Crystal & Space group & Case & Functional & Result \\
\hline
Cu2CdSiS2Se2 & Fmm2, orthorhombic & - & MACE-MPA-0 (machine-learned potential) & average volume per atom 21.4 Å³ per atom \\
LiZrPtGa & F-43m & (110) surface, 6.7 Å film & PET-OMAD-S+D3(BJ) (machine-learned potential) & surface energy σ 2.34 J/m² \\
Sc4Zr5 & I4/mmm, tetragonal & (110)-oriented surface, thickness t = 6.7 Å & r2SCAN+D3(BJ)-ATM & surface energy σ 1.39 J/m² \\
Hf2S3Se & - & neutral V_S defect (site 3 of 6) in a sheet, 36-site supercell & HSE06 & E_vac − E_CBM 4.66 eV \\